hybrid DFT (HSE06) gives Al8 Bi2 K1 Sb7 Sn1 (R3m) a calculated band gap of 0.4 eV.